First-principles data

Compound	Symmetry	Functional	Result
lanthanum magnesium germanide LaMgGe2	I41/amd, #141	DFT-r2SCAN	theoretical energy gap 0.00 eV
cesium indium plutonium oxide Cs2InPu3O12	R-3m, #166	DFT-r2SCAN	theoretical smallest direct gap 0.80 eV; theoretical fundamental gap including spin–orbit effects 0.57 eV